Simulation summary

HfGeSi2O8 (space group No. 47) / LAK (remark: doubtful: it includes the strain energy of another functional's geometry) / GeSiO4–HfSiO4 mixing energy (Pmmm endmembers as reference): 37.76 meV atom⁻¹